amorphous HfO2 with 6.7 F/nm², reaction HfH* + 3 F* → Hf vacancy + HfHF3(g) at a top Hf atom (originally bonded to 5 F and 1 O), 1.19 nm² cell
functional: RPBE//r2SCAN+rVV10
remark: not checked against measurements; one patch of a glass that a learned potential made; the surface is metastable, as it has a lower form
energy change on desorption of the etch product: 1.73 eV

fluorinated α-Al2O3 (0001) surface with an F coverage of 15.3 nm⁻², reaction Al(CH3)2* + F* → Al vacancy + AlF(CH3)2(g) at a top Al atom (originally bonded to 3 O and 3 F), 1.37 nm² cell
functional: r2SCAN+rVV10
remark: not checked against measurements
energy change on desorption of the etch product: 2.34 eV